Computed values

When trigonal actinium zinc manganese oxide Ac3Zn2MnO9 [No. 164] is calculated with r2SCAN+U, the distance between the nearest manganese and oxygen atoms is 1.90 Å, the distance between the nearest zinc and oxygen atoms is 1.99 Å and the distance between the nearest actinium and oxygen atoms is 2.78 Å.

When La5Ga3 [I4/mcm] is calculated with DFT (r2SCAN), the NN Ga–Ga separation is 3.16 Å, the distance between the nearest lanthanum and gallium atoms is 3.16 Å and the NN La–La separation is 3.16 Å.

When LuBi(BO3)2 [R-3] is calculated with DFT (r2SCAN), the distance between the nearest boron and oxygen atoms is 1.38 Å, the distance between the nearest lutetium and oxygen atoms is 2.22 Å and the distance between the nearest bismuth and oxygen atoms is 2.39 Å.

We ran r2SCAN+rVV10 on C18H16FN [P-1] and found that its distance between the nearest hydrogen and nitrogen atoms is 1.01 Å, its distance between the nearest carbon and hydrogen atoms is 1.08 Å, its NN C–C separation is 1.33 Å, its distance between the nearest carbon and fluorine atoms is 1.36 Å and its distance between the nearest carbon and nitrogen atoms is 1.39 Å.

We ran r2SCAN+U on monoclinic LiFe4P4O16 [No. 5] and found that its distance between the nearest phosphorus and oxygen atoms is 1.49 Å, its distance between the nearest iron and oxygen atoms is 1.90 Å and its distance between the nearest lithium and oxygen atoms is 1.91 Å.

When orthorhombic potassium tantalum fluoride K2TaF7 [No. 62] is calculated with DFT (r2SCAN), the distance between the nearest tantalum and fluorine atoms is 1.95 Å and the distance between the nearest potassium and fluorine atoms is 2.67 Å.

We ran DFT (r2SCAN) on monoclinic VZrO4F [No. 12] and found that its distance between the nearest vanadium and oxygen atoms is 1.67 Å, its distance between the nearest zirconium and fluorine atoms is 2.08 Å and its distance between the nearest zirconium and oxygen atoms is 2.08 Å.

When orthorhombic magnesium tin oxide MgSnO3 [No. 62] is calculated with DFT (r2SCAN), the distance between the nearest magnesium and oxygen atoms is 2.04 Å and the distance between the nearest tin and oxygen atoms is 2.04 Å.

When Li2Mg5H12 [C2/m] is calculated with DFT (r2SCAN), the distance between the nearest lithium and hydrogen atoms is 1.85 Å and the distance between the nearest magnesium and hydrogen atoms is 1.86 Å.

When tetragonal intermetallic Zr6RuZn [No. 139] is calculated with DFT (r2SCAN), the distance between the nearest zirconium and ruthenium atoms is 2.86 Å, the distance between the nearest zirconium and zinc atoms is 2.86 Å and the NN Zr–Zr separation is 3.15 Å.

We ran r2SCAN+U+rVV10 on Rb2VCl4F2 [C2/m] and found that its distance between the nearest vanadium and fluorine atoms is 1.78 Å, its distance between the nearest vanadium and chlorine atoms is 2.35 Å and its distance between the nearest rubidium and fluorine atoms is 3.09 Å.

When tetragonal intermetallic MgPd6Sn [No. 123] is calculated with DFT (r2SCAN), the NN Pd–Pd separation is 2.79 Å, the distance between the nearest magnesium and palladium atoms is 2.80 Å and the distance between the nearest palladium and tin atoms is 2.80 Å.